Compound, Symmetry, System, Functional, Remark, Result
trigonal Li₃AcAs₂, "P3̄m1, #164", -, r2SCAN meta-GGA, -, magnetic moment 0.00 μ_B/atom
ScAuPb, F-43m, (111) surface, r2SCAN meta-GGA, may be polar, specific surface energy 1.14 J/m2
SnV4O12, P-1, -, a fit to the RPA's screening (on r2SCAN's bands), -, inverse screening radius 1.35 Å⁻¹
orthorhombic Ni₂VPb, "Cmcm, #63", -, r2SCAN meta-GGA, -, energy above the convex hull of competing phases 123 meV atom⁻¹; density of states at the Fermi energy 0.70 per eV per atom